bare Cu(111), reaction CCTBA → Co2(CO)5(C6H10)* + CO* (CCTBA = dicobalt hexacarbonyl tert-butylacetylene) at a full inhibitor layer of aniline (bound by aniline → C6H6N* + ½ H2; 5.4 per nm²), 1.48 nm² cell, gas at 10 Pa
functional: transition-state theory on optB88-vdW//r²SCAN+rVV10
remark: not checked against measurements; a product has no bond to the surface, and might desorb; a structure isn't fully relaxed; a surface atom is drawn up, over an unknown barrier; from a constrained structure, not a true saddle; its electronic state is in doubt; with estimated vibrations
log10 of the reverse rate constant in s⁻¹ (250 °C): 11.6

NH-terminated TiN(111) (a full NH monolayer on the sites of the next N layer), reaction MoF6 → MoF5* + F*, 0.93 nm² surface unit cell, gas-phase pressure of 10 Pa
functional: transition-state theory on optB88-vdW//r²SCAN+rVV10
remark: r2SCAN+rVV10 missed its lab check on sticking probabilities; a structure isn't fully relaxed
log10 of the reverse rate constant in s⁻¹ (250 °C): 3.4